First-principles data

compound & case & method & Seebeck coefficient at 900 K (doping 1e+18 per cm³) [μV/K] & Seebeck coefficient at 900 K (doping 1e+19 per cm³) [μV/K] & Seebeck coefficient at 900 K (doping 1e+20 per cm³) [μV/K] & Seebeck coefficient at 900 K (doping 1e+21 per cm³) [μV/K] \\
\hline
fibrous red P & free carriers (electrons) & HSE06 + SOC & -728 & -529 & -331 & -137 \\